Calculations on GaCl3 adsorbate on the clean (0001) surface of cobalt (molecular adsorbate, areal density 1.19 nm⁻²) with rev-vdW-DF2 (remark: at best metastable, as a reacted form is lower in r2SCAN+rVV10) yield a shortest bond from adsorbate Ga to surface Co of 2.25 angstrom.